Simulation summary

r2SCAN meta-GGA predicts that monoclinic PdGeF8 (space group C2/c) has a reaction energy for F2 evolution of 1.87 eV per molecule and a weight fraction released as F2 in the first step of 11.5 %.